Simulation summary

[r2SCAN+D4] Cl2 O5 W2 in Cmm2: enthalpy of formation = -2.02 eV/atom